Computed values

[DFT-PBE] Au2KLiS2 (Amm2, No. 38), (010) face, 5.9 Å film (remark: doubtful: the cells may differ in a second way, such as a distortion that only some of them made, so their differences needn't come from the stated change): surface energy σ = 0.07 J m⁻²
[DFT-PBE] HfMoN2 (P-6m2, No. 187), (11-20) face, 8.9 Å film (remark: doubtful: it includes the strain energy of another functional's geometry): surface energy σ = 1.30 J m⁻²
[PET-OMat-S (machine-learned potential)] dizirconium silicide (I4/mcm, No. 140), (101) face, 8.2 Å film: surface energy σ = 1.88 J m⁻²
[DFT-PBE] O6Si2Ti (C2/c, No. 15), (001) face, 5.0 Å film: surface energy σ = 1.75 J m⁻²
[DFT (r2SCAN)] MoTiC2 (P-6m2), (11-20) surface, 5.4 Å film (remark: doubtful: the cells may differ in a second way, such as a distortion that only some of them made, so their differences needn't come from the stated change): surface energy σ = 2.38 J m⁻²
[r2SCAN+rVV10] Pt2GeSi (Pmma), (100) surface, 7.4 Å film (remark: doubtful: it includes the strain energy of another functional's geometry): surface energy σ = 1.00 J m⁻²
[CHGNet 0.3.0 (machine-learned potential)] CeAsS (P4/nmm), (100) surface, 5.9 Å film: surface energy σ = 0.68 J m⁻²
[DFT-PBEsol] oP10-iron tetraboride, (010) face, 10.5 Å film: surface energy σ = 3.86 J m⁻²
[PBE+D3] ZnTe (F-43m), (110) surface, 4.4 Å film (remark: doubtful: it includes the strain energy of another functional's geometry): surface energy σ = 0.36 J m⁻²; vs measured: surface energy 0.56 J/m² ((110) face, fracture energy, fracture experiments)
[DFT-PBE] CdO2Pb (P2_1/m, No. 11), (010) face, 6.0 Å film (remark: doubtful: it includes the strain energy of another functional's geometry): surface energy σ = 0.35 J m⁻²
[DFT (LDA)] corundum-type dititanium trioxide (R-3c, No. 167), (0001) face, 4.7 Å film (remark: doubtful: it includes the strain energy of another functional's geometry): surface energy σ = 1.52 J m⁻²
[PET-OMAD-S (machine-learned potential)] AuCuIn8 (C222, No. 21), (010) face, 6.1 Å film: surface energy σ = 0.47 J m⁻²
[SevenNet-l3i5 (machine-learned potential)] In2N3Y (Immm, No. 71), (001) face, 5.0 Å film: surface energy σ = 1.81 J m⁻²
[DFT-PBE] ScHfCu2 (P4/mmm), (110) surface, 4.5 Å film (remark: doubtful: it includes the strain energy of another functional's geometry): surface energy σ = 1.47 J m⁻²
[DFT-PBEsol] rammelsbergite (nickel diarsenide), (001) face, 3.6 Å film: surface energy σ = 1.12 J m⁻²
[RPBE] Au2KNa (P4/mmm, No. 123), (110) face, 5.3 Å film: surface energy σ = 0.26 J m⁻²